Computed values

1. epsilon-Cu3Sn (space group Pmmn), (001) surface, 4.8 Å film: vdW-DF2 (remark: doubtful) density of states within about 0.2 eV of the Fermi level 0.344 states/eV per atom
2. monoclinic Sc2W2C3 (001) (space group C2/m), 10.3 Å film: WC density of states within about 0.2 eV of the Fermi level 0.659 states/eV per atom
3. rhombohedral Y4PdZn2Al (10-10) (space group R-3m), 5.7 Å film: HSE06 density of states within about 0.2 eV of the Fermi level 0.541 states/eV per atom
4. tetragonal Zr2AuZn (110) (space group P4/mmm), 6.6 Å film: MVS density of states within about 0.2 eV of the Fermi level 1.069 states/eV per atom
5. cubic HgSnBi2 (110) (space group Fm-3m), 13.5 Å film: HISS+SOC (remark: doubtful) density of states within about 0.2 eV of the Fermi level 0.387 states/eV per atom
6. orthorhombic ordered W0.75Mo0.25C (space group Imm2): r2SCAN+SOC density of states within about 0.2 eV of the Fermi level 0.152 states/eV per atom
7. β-Po: r2SCAN (remark: doubtful) density of states within about 0.2 eV of the Fermi level 0.567 states/eV per atom, mean Fermi velocity 16.67 10⁵ m/s
8. Ti4GeSi (space group P4/mcc), (101) surface, 3.9 Å film: LDA density of states within about 0.2 eV of the Fermi level 1.509 states/eV per atom
9. tetragonal Ti3Co5Al2 (space group P4/mmm): PBEsol density of states within about 0.2 eV of the Fermi level 0.708 states/eV per atom, spin polarisation near the Fermi level 16.60 %, largest spin moment on one atom 0.932 μB
10. Nb5Se4 (space group I4/m), (110) surface, 20.9 Å film: MVS density of states within about 0.2 eV of the Fermi level 0.465 states/eV per atom
11. tetragonal Ge2C (110) (space group I4_1/amd), 3.7 Å film: PBEsol density of states within about 0.2 eV of the Fermi level 0.602 states/eV per atom
12. rhombohedral Sr2NiCu (11-20) (space group R3m), 8.3 Å film: r2SCAN density of states within about 0.2 eV of the Fermi level 0.693 states/eV per atom
13. SrMg6La5, (001) surface slab, about 8 Å thick ({110} on the underlying cubic axes), with Lu for the outermost La: PBEsol+SOC (remark: doubtful) density of states within about 0.2 eV of the Fermi level 1.150 states/eV per atom
14. tetragonal TaW4Mo5 (space group P4/mmm): mBEEF (remark: doubtful) density of states within about 0.2 eV of the Fermi level 0.580 states/eV per atom
15. orthorhombic WCrB (100) (space group Immm), 7.6 Å film: r2SCAN density of states within about 0.2 eV of the Fermi level 0.685 states/eV per atom
16. trigonal HgSbAs (space group P3m1): r2SCAN+SOC density of states within about 0.2 eV of the Fermi level 0.260 states/eV per atom, mean Fermi velocity 7.955 10⁵ m/s
17. tetragonal MgRu2Al3 (110) (space group P4/mmm), 8.7 Å film: LDA density of states within about 0.2 eV of the Fermi level 0.536 states/eV per atom
18. monoclinic Y4SnTe4 (space group C2/m): r2SCAN density of states within about 0.2 eV of the Fermi level 0.066 states/eV per atom
19. La4YSn3 (space group I4/mcm), (101) surface, 11.1 Å film: HISS density of states within about 0.2 eV of the Fermi level 0.745 states/eV per atom
20. monoclinic MgZr2 (space group C2/m): PBEsol (remark: doubtful: it relaxed to a cell whose proportions differ from the given one's by over 8%) density of states within about 0.2 eV of the Fermi level 0.735 states/eV per atom, mean Fermi velocity 3.765 10⁵ m/s
21. TaSn3S2Se6 (space group P2/m), sheet, 2 layers: HSE06+D3(BJ) density of states within about 0.2 eV of the Fermi level 0.117 states/eV per atom
22. Co2PdAl3 (space group P4/mmm): HSE06 density of states within about 0.2 eV of the Fermi level 0.156 states/eV per atom
23. NiFe, (110) surface slab, about 10 Å thick ({110} on the underlying cubic axes), with Mn for the outermost Fe: HSE06 (remark: doubtful: the cells may be in different spin or electronic states, so their differences needn't come from the stated change) density of states within about 0.2 eV of the Fermi level 0.246 states/eV per atom, spin polarisation near the Fermi level -6.28 %
24. orthorhombic IrGe (110) (space group Pnma), 7.5 Å film: PBEsol density of states within about 0.2 eV of the Fermi level 0.552 states/eV per atom
25. monoclinic V2MoSe6 (space group C2/m), freestanding sheet, 2 layers: HSE06+D3(BJ) (remark: doubtful) density of states within about 0.2 eV of the Fermi level 0.168 states/eV per atom
26. Sr4CaZn (space group P4/mmm), (110) surface, 11.1 Å film: WC (remark: doubtful) density of states within about 0.2 eV of the Fermi level 1.147 states/eV per atom
27. tetragonal MnRuSe2 (space group P-4m2): rVV10 density of states within about 0.2 eV of the Fermi level 0.541 states/eV per atom, mean Fermi velocity 3.339 10⁵ m/s, spin polarisation near the Fermi level -4.13 %, shear modulus (Hill average) 22.70 GPa, Young's modulus (Hill average) 57.37 GPa, elastic constant C11 97.47 GPa
28. cubic MgCu2In (110) (space group Fm-3m), 11.1 Å film: PBEsol density of states within about 0.2 eV of the Fermi level 0.296 states/eV per atom
29. monoclinic TaSn4S5Se5 (space group Cm), freestanding sheet, 1 layer: r2SCAN+D3(BJ) density of states within about 0.2 eV of the Fermi level 0.109 states/eV per atom
30. rhombohedral Au6Zn8Ga (0001) (space group R-3), 10.7 Å film: r2SCAN density of states within about 0.2 eV of the Fermi level 0.350 states/eV per atom
31. Zr3TaSe8 (space group R-3m), sheet, 2 layers: rVV10 density of states within about 0.2 eV of the Fermi level 0.370 states/eV per atom
32. tetragonal Ti2Pd2In (100) (space group P4/mbm), 11.0 Å film: HSE06 density of states within about 0.2 eV of the Fermi level 0.604 states/eV per atom